Compound; Space group; System; Theory; Remark; Length of the most stretched Ta–O bond at 12% tensile strain [Å]; Length of the most stretched Ta–O bond at 15% tensile strain [Å]; Length of the most stretched Ta–O bond at 16.8% tensile strain [Å]; Length of the most stretched Ta–O bond at 17.5% tensile strain [Å]; Length of the most stretched Ta–O bond at 18% tensile strain [Å]; Length of the most stretched Ta–O bond at 18.4% tensile strain [Å]
lithium tantalate; R3c; LiNbO₃-type crystal, 1D strain normal to (0001), transverse cell dimensions held constant; r2SCAN; past the first instability in r2SCAN; 2.240; 2.299; 2.340; 2.358; 2.370; 2.388